1T-zirconium disulfide (P-3m1, trigonal) / r2SCAN+rVV10 / net spin moment 0.00 μ_B/atom